First-principles data

| Formula | Case | Functional | Result |
|---|---|---|---|
| β-Si3N4(0001) with 6.0 NH2 and 6.0 NH per nm² | reaction N-SiHCl2* + N → N-SiCl2* + NH (hydrogen abstraction by a radical; following N-H* + SiHCl3 → N-SiHCl2* + HCl; the grafted Si is bonded to one NH of the surface), 1.50 nm² cell | r2SCAN+rVV10 | N-H distance at the transition state (a bond that the reaction forms) 1.30 Å; Si-H distance at the transition state (a bond that the reaction breaks) 1.73 Å; lower bound on the transition state's imaginary frequency 1255 cm-1 |
| uncovered W(110) surface | reaction NH2* → NH* + H* (ligand's decomposition on a metal; following NH3 → NH2* + H), 1.13 nm² simulation cell | r2SCAN+rVV10 | N-H distance at the transition state (a bond that the reaction breaks) 1.21 Å; lower bound on the transition state's imaginary frequency 834 cm-1 |